Q: What does r2SCAN meta-GGA give for Sr2ScRhO5 (#36)?
A: The bulk modulus is 98 GPa.

Q: What does r2SCAN+rVV10 give for C30H32N6NiO4P2S4 (#2)?
A: The bulk modulus is 11 GPa.

Task: estimate the r2SCAN+rVV10 result for ZrTeSe4 (#10).
Answer: bulk modulus 32 GPa

Q: What does r2SCAN+rVV10 give for K2CoSe2 (#72)?
A: The bulk modulus is 27 GPa.

Task: estimate the r2SCAN meta-GGA result for BaCaF2 (R-3m).
Answer: bulk modulus 40 GPa

Q: What does r2SCAN meta-GGA give for Ce3AlC (Pm-3m)?
A: The bulk modulus is 59 GPa.

Q: What does r2SCAN meta-GGA give for TaPd6In (P4/mmm)?
A: The bulk modulus is 187 GPa.

Q: What does r2SCAN+U give for Cr2SiO4 (#70)?
A: The bulk modulus is 117 GPa.
As measured, Cr2SiO4 (Fddd) has a bulk modulus of 95 GPa.